Computed values

| crystal | space group | system | method | result | experiment |
|---|---|---|---|---|---|
| NaCl-type scandium arsenide | - | without spin polarization | DFT (r2SCAN) | density ρ 4.85 g/cm3; cohesive energy (E_coh) 5.03 eV atom⁻¹; Fermi-level density of states 0.107 per eV per atom | ScAs (Fm-3m): cohesive energy 945 kJ/mol (heats of formation) |
| CaLaPd6 | P4mm | no spin | DFT (r2SCAN) | density ρ 9.33 g/cm3; cohesive energy (E_coh) 4.50 eV atom⁻¹; Fermi-level density of states 0.331 per eV per atom | - |
| tetragonal AlReSi | I4_1/amd, No. 141 | - | DFT (r2SCAN) | density ρ 9.93 g/cm3; cohesive energy (E_coh) 5.74 eV atom⁻¹ | - |
| tetragonal SbTa3 | P4/nmm, No. 129 | - | DFT (r2SCAN) | density ρ 13.43 g/cm3; formation energy with respect to competing phases 90 meV/atom; cohesive energy (E_coh) 6.68 eV atom⁻¹; Fermi-level density of states 0.66 per eV per atom | - |
| Cs4BaCaH8 | Cmmm | - | DFT (r2SCAN) | density ρ 3.24 g/cm3; formation energy with respect to competing phases 31 meV/atom; cohesive energy (E_coh) 2.23 eV atom⁻¹ | - |
| rhombohedral GeHfSe3 | R-3, No. 148 | - | r2SCAN+rVV10 | density ρ 6.53 g/cm3; formation energy with respect to competing phases 130 meV/atom; cohesive energy (E_coh) 4.67 eV atom⁻¹ | - |
| monoclinic BeK2S4Si | P2/c, No. 13 | - | DFT (r2SCAN) | density ρ 2.00 g/cm3; formation energy with respect to competing phases 24 meV/atom; cohesive energy (E_coh) 4.01 eV atom⁻¹ | - |
| rock-salt magnesium selenide | - | - | r2SCAN+rVV10 | density ρ 4.24 g/cm3; cohesive energy (E_coh) 3.73 eV atom⁻¹ | density 4.21 g/cm³ (rock salt); MgSe (phase not stated): cohesive energy 662 kJ/mol (heats of formation) |
| triclinic CrGeS3SeTl | P-1, No. 2 | - | DFT (r2SCAN) | density ρ 4.57 g/cm3; formation energy with respect to competing phases 36 meV/atom; cohesive energy (E_coh) 3.61 eV atom⁻¹ | - |
| Ti3Hg2B4 | P-3m1 | - | r2SCAN+rVV10 | density ρ 8.98 g/cm3; formation energy with respect to competing phases 13 meV/atom; cohesive energy (E_coh) 5.38 eV atom⁻¹; Fermi-level density of states 0.21 per eV per atom | - |
| ThP2O7 | P21 | - | DFT (r2SCAN) | density ρ 3.89 g/cm3; formation energy with respect to competing phases 12 meV/atom; cohesive energy (E_coh) 6.23 eV atom⁻¹ | ThP2O7 (α, cubic, Pa-3): density 4.06 g/cm³ (powder) |
| rhombohedral Al3O6Ru | R-3c, No. 167 | - | DFT (r2SCAN) | density ρ 5.11 g/cm3; formation energy with respect to competing phases 83 meV/atom; cohesive energy (E_coh) 6.08 eV atom⁻¹ | - |
| Mg12SbTe10I | P-42m | - | r2SCAN+rVV10 | density ρ 3.73 g/cm3; formation energy with respect to competing phases 26 meV/atom; cohesive energy (E_coh) 3.09 eV atom⁻¹ | - |
| monoclinic ordered ZnIn0.5Al1.5Se4 | C2, No. 5 | - | r2SCAN+rVV10 | density ρ 4.66 g/cm3; formation energy with respect to competing phases 18 meV/atom; cohesive energy (E_coh) 3.67 eV atom⁻¹ | - |
| tetragonal BiIn15Mg4 | P4/mmm, No. 123 | - | r2SCAN+rVV10 | density ρ 6.84 g/cm3; formation energy with respect to competing phases 41 meV/atom; cohesive energy (E_coh) 2.51 eV atom⁻¹; Fermi-level density of states 0.44 per eV per atom | - |
| trigonal Bi3FeO12Sr2 | P-31m, No. 162 | - | DFT (r2SCAN) | density ρ 6.40 g/cm3; cohesive energy (E_coh) 4.27 eV atom⁻¹ | - |
| cubic KPt4Y | F-43m, No. 216 | - | DFT (r2SCAN) | density ρ 13.28 g/cm3; cohesive energy (E_coh) 5.35 eV atom⁻¹; Fermi-level density of states 0.797 per eV per atom | - |
| tetragonal ordered Mg0.5Zn6.5P2Se4 | P-42m, No. 111 | - | r2SCAN+rVV10 | density ρ 5.01 g/cm3; formation energy with respect to competing phases 35 meV/atom; cohesive energy (E_coh) 2.91 eV atom⁻¹ | - |
| cubic PtSiZr | F-43m, No. 216 | - | DFT (r2SCAN) | density ρ 9.18 g/cm3; formation energy with respect to competing phases 92 meV/atom; cohesive energy (E_coh) 6.48 eV atom⁻¹ | - |
| tetragonal Cs10Ge4Te3 | P-42m, No. 111 | - | r2SCAN+rVV10 | density ρ 4.12 g/cm3; formation energy with respect to competing phases 44 meV/atom; cohesive energy (E_coh) 2.63 eV atom⁻¹ | - |
| monoclinic Al2CaO6Si | C2, No. 5 | - | DFT (r2SCAN) | density ρ 3.44 g/cm3; cohesive energy (E_coh) 6.39 eV atom⁻¹ | Al2CaO6Si (pyroxene, C2/c): density 3.36 g/cm³ |
| triclinic La3NTe3 | P-1, No. 2 | - | r2SCAN+rVV10 | density ρ 6.18 g/cm3; cohesive energy (E_coh) 5.45 eV atom⁻¹ | - |
| CaHf31C16N16 | Cm | - | DFT (r2SCAN) | density ρ 12.82 g/cm3; formation energy with respect to competing phases 17 meV/atom; cohesive energy (E_coh) 7.76 eV atom⁻¹; Fermi-level density of states 0.18 per eV per atom | - |
| scheelite-type yttrium orthovanadate | - | - | DFT (r2SCAN) | density ρ 4.78 g/cm3; formation energy with respect to competing phases 24 meV/atom; cohesive energy (E_coh) 6.63 eV atom⁻¹ | YVO4 (I41/amd): density 4.22 g/cm³ (298 K) |